Calculated properties

Compound; Symmetry; Functional; net spin moment [μB per atom]
SnS; P213; GGA-PBE; 0.0
Ni₃Sb₂S₂; No. 12; r²SCAN+rVV10; 0.0
VCsOF₃; No. 100; r²SCAN; 0.0
Ti2TcGa; F-43m; r²SCAN; 0.0
VCr₄FeS₈; No. 10; HSE; 0.0
AcLiSiS₄; No. 40; HSEsol; 0.0